Simulation summary

| Formula | Space group | Case | Method | Remark | Result |
|---|---|---|---|---|---|
| β-Si3N4(0001) with 6.0 NH2 and 6.0 NH per nm² | - | reaction N-Hf(NEtMe)3* + N2H4 → N-Hf(NEtMe)2(NHNH2)* + HNEtMe (co-reactant's ligand exchange; following N-H* + Hf(NEtMe)4 → N-Hf(NEtMe)3* + HNEtMe; the grafted Hf is bonded to one NH and one NH2 of the surface), 1.50 nm² cell | r2SCAN+rVV10 | - | length of the new Hf-N bond in the product 2.03 Å |
| AlMe2Cl adsorbed on bare hexagonal La2O3(0001) | - | adsorbed as the whole molecule, 0.83 per square nanometre | r2SCAN+rVV10 | - | net Bader charge on the adsorbate 0.02 e; vacuum level shift on adsorption 0.65 eV |
| organosilicate glass (SiCOH) with one methyl group to each Si (modelled as Si22C22O33H66) | - | one CO molecule | r2SCAN on r2SCAN+rVV10 geometries | not checked against measurements; the glass is a bond-switching model; may be too low, as a cell with no path isn't counted; in some cells a lower path may be missing, or the top is approximate, as no saddle converged, or what the saddle joins is unconfirmed | barrier to permeation (highest point of the easiest path through the glass, relative to the free gas, median over 4 cells) 0.36 eV; barrier to diffusion (highest point of the easiest path through the glass, relative to the lowest site, median over 4 cells) 0.40 eV |
| Mn at the coincidence interface of Ir(111) with Ti-terminated TiN(111) | - | one solute atom per 1.02 nm², matched at 16:13 surface cells, rotated by 13.9°, TiN strained by 0.8% and 0.8% | DFT-r2SCAN | this method missed its lab check; an idealized interface, with no sites tried inside the TiN; the conductor would break within itself first | Rice-Wang change in the work of separation per solute atom (negative if embrittling) (solute on the TiN fracture surface) 1.41 eV; change in the work of separation per area (solute on the TiN fracture surface) 0.22 J/m² |
| reaction Ga(CH3)3(g) + SiH3N(CH3)2(g) → Ga(N(CH3)2)(CH3)2(g) + SiH3CH3(g) (ligand exchange) | - | - | ωB97M-V//ωB97X-D3(BJ) | not checked against measurements | activation enthalpy at 298 K (from separated reactants, singlet path) 48.2 kJ/mol |
| neutral Cu atom interacting with a neutral Bi atom in vacuum | - | head-on approach along the lowest potential curve found, at the stated c.m. energy | scalar-relativistic LDA | not checked against measurements | distance of closest approach (at 300 eV) 0.912 Å; distance of closest approach (at 1000 eV) 0.674 Å; distance of closest approach (at 3000 eV) 0.4967 Å |
| wurtzite-structure AlN with 25% of its cation sites occupied by Dy | - | stress-free, Al36Dy12N48 SQS supercell, one configuration, monodomain | DFT-r2SCAN | not checked against measurements | elastic constant C11 286 GPa; elastic constant C12 130 GPa; elastic constant C13 117 GPa; elastic constant C33 268 GPa; elastic constant C44 86 GPa |
| V_O in TiN(001)/m-HfO2(010)/TiN(001) with 7.5×10¹⁴ cm⁻² extra O | - | 3-fold Hf-coordinated site in m-HfO2, 9.2 Å from the electrode's outermost plane at interface 2, 9.4×10¹³ cm⁻² | LAK | one site in one model; another charge is nearly as low | charge state at the electrode's Fermi level 1 e; number of Bader electrons that the electrode gains from the defect 0.36 |
| OH⁻-induced splitting of B(OH)2-NHSiH3 (SiBN model cluster) at its B–N bond under aqueous conditions | - | microsolvated by 3 extra waters, 1 mol/L etchant, associative route | LC-ωPBE-D3(BJ)/SMD//B3LYP-D4 | this method missed its lab check | Gibbs energy of the product complex relative to the separated reactants (25 °C) -14.5 kJ/mol |
| amorphous La2O3 film on amorphous SiO2 | - | mean line of the regular O atoms inside the amorphous SiO2 in a stack | r2SCAN ΔSCF on HSE06 geometries | one small model of the interface; includes this model's interface dipole | core-level O 1s binding energy (from the valence band maximum of amorphous La2O3, calibrated to one measured line) 531.42 eV |
| wurtzite AlN with Y on 8.33% of the cation sites | - | stress-free, one quasi-random Al44Y4N48 cell, uniform polarization reversal through the layered hexagonal structure | DFT (LDA) | not checked against measurements | switching barrier 178.2 meV per formula unit; energy of the reversed state relative to the start, with the dopants left in place 0.5 meV per formula unit |
| InGaZnO4 | P2/m | Al on Ga's site next to interstitial F, with its cations ordered, in its lowest form at each charge | HSEsol | not checked against measurements | transition level above valence band (0/-1) 0.89 eV; pressure coefficient of the transition level's height above the valence band (0/-1) -21 meV/GPa; pressure coefficient of the transition level's depth below the conduction band (0/-1) 43 meV/GPa |
| fully oxygen-covered TiN(111), with the O adatoms extending the N sublattice and a third of them carrying H | - | C atom (in a molecule with no bond to the surface; bonded to 3 H and N; one of 3 alike) of intact adsorbed NMe3, coverage = 1.08/nm2 | r2SCAN ΔSCF on r2SCAN+rVV10 geometries | its lab check passed, but had no case like this; an idealized termination; the hole is probably overscreened in this small cell; a charge-transfer final state, so the main line may lie higher | core-level C 1s binding energy (from the Fermi level, calibrated to one measured line) 287.68 eV |
| the gas-phase protolysis Ir(C2H4)2Cp + CH3OH → Ir(C2H4)2(CH3O) + CpH | - | - | ωB97M-V//ωB97X-D3(BJ) | - | Eckart tunneling factor at the highest transition state (100 °C) 1; Eckart tunneling factor at the highest transition state (200 °C) 1; Eckart tunneling factor at the highest transition state (300 °C) 1; Eckart tunneling factor at the highest transition state (400 °C) 1 |
| the gas-phase reaction VO(OiPr)3 → VO(OiPr)2 + OiPr | - | - | ωB97M(2)//PBE0-D3(BJ) | not checked against measurements | bond dissociation enthalpy at 298 K 390.8 kJ/mol |
| gaseous NiCpH⁺ | - | doublet, rearranged, cation of: (cyclopentadienyl)hydridonickel | ωB97X-D3(BJ) | - | zero-point energy 2.592 eV |